DFT results

At the r²SCAN level, one hydrogen atom introduced into the amorphous Ru50Ta50 structure (in one cell, at the most stable site, with nearby atoms Ta 1.95, Ta 1.97, Ta 1.98, Ta 2.08 Å away) (remark: a learned potential made the glass) shows an ω_min of the three H vibrational modes in the frozen-host approximation of 1143 cm⁻¹, a ν_2 of H (fixed host, ν_1 ≤ ν_2 ≤ ν_3) of 1221 cm⁻¹ and an ω_max of the three H vibrational modes in the frozen-host approximation of 1253 cm⁻¹.
According to rev-vdW-DF2, the transition state for diffusion of H into the Al-terminated θ-CuAl2(001) surface (the most weakly bound atom of an adsorbed layer of 9.6 H atoms/nm² (7 per cell), with the others left on the surface, between its most stable site on the surface and that up to 2.15 Å deep) (remark: the saddle leads to a state with another adatom moved) has a frequency ν of the softer of the two H vibrations perpendicular to the diffusion path, host held fixed of 671 cm⁻¹ and a H vibrational frequency (higher of two transverse modes, frozen lattice) of 941 cm⁻¹.
According to rev-vdW-DF2, atomic hydrogen on Ir(100) (1.7 H atoms/nm², most stable site) (remark: the real surface reconstructs, unlike this one; not fully relaxed) has a H vib. freq. (fixed host, min. of 3 modes) of 421 cm⁻¹, a ν_mid(H) (middle of 3 modes, fixed host) of 884 cm⁻¹ and a H vib. freq. (fixed host, max. of 3 modes) of 1368 cm⁻¹.
According to rev-vdW-DF2, subsurface interstitial H under the Si-terminated NiSi2(111) surface (the most weakly bound atom of an adsorbed layer of 9.8 H atoms/nm² (5 per cell), with the others left on the surface, most stable site up to 2.58 Å deep) has a H vib. freq. (fixed host, min. of 3 modes) of 512 cm⁻¹, a ν_mid(H) (middle of 3 modes, fixed host) of 886 cm⁻¹ and a H vib. freq. (fixed host, max. of 3 modes) of 1196 cm⁻¹.
According to rev-vdW-DF2, the H in-diffusion saddle point for the Al termination of Al3Ti(110) (1.4 H atoms/nm², between its most stable site up to 2.15 Å deep and that 2.15 to 4.3 Å deep) has a frequency ν of the softer of the two H vibrations perpendicular to the diffusion path, host held fixed of 1035 cm⁻¹ and a H vibrational frequency (higher of two transverse modes, frozen lattice) of 1434 cm⁻¹.
According to r²SCAN, one hydrogen atom introduced into the amorphous WN structure (in one cell, at the most stable site, with nearby atoms N 1.03, N 2.33, N 2.40 Å away) (remark: a learned potential made the glass) has an ω_min of the three H vibrational modes in the frozen-host approximation of 800 cm⁻¹, a ν_2 of H (fixed host, ν_1 ≤ ν_2 ≤ ν_3) of 995 cm⁻¹ and an ω_max of the three H vibrational modes in the frozen-host approximation of 3265 cm⁻¹.
According to r²SCAN, one hydrogen atom introduced into the amorphous Ta36Si14N50 structure (in one cell, at the most stable site, with nearby atoms Ta 1.85, Ta 1.86, N 2.39 Å away) (remark: a learned potential made the glass) has an ω_min of the three H vibrational modes in the frozen-host approximation of 936 cm⁻¹, a ν_2 of H (fixed host, ν_1 ≤ ν_2 ≤ ν_3) of 1305 cm⁻¹ and an ω_max of the three H vibrational modes in the frozen-host approximation of 1652 cm⁻¹.
At the rev-vdW-DF2 level, the transition state for diffusion of H into the Si-terminated tetragonal WSi2(112) surface (1.2 H atoms/nm², between its most stable site up to 2.15 Å deep and that 2.15 to 4.3 Å deep) shows a frequency ν of the softer of the two H vibrations perpendicular to the diffusion path, host held fixed of 959 cm⁻¹ and a H vibrational frequency (higher of two transverse modes, frozen lattice) of 1734 cm⁻¹.
According to rev-vdW-DF2, atomic hydrogen incorporated interstitially just below the Si-terminated (110) facet of Mo3Si (1.5 H atoms/nm², most stable site up to 2.15 Å deep) has a H vib. freq. (fixed host, min. of 3 modes) of 1152 cm⁻¹, a ν_mid(H) (middle of 3 modes, fixed host) of 1195 cm⁻¹ and a H vib. freq. (fixed host, max. of 3 modes) of 1631 cm⁻¹.